With DFT-HSE06, we obtain for AuScO2 (#194) a calculated minimum direct energy gap of 2.97 eV and a calculated band gap with SOC of 2.71 eV.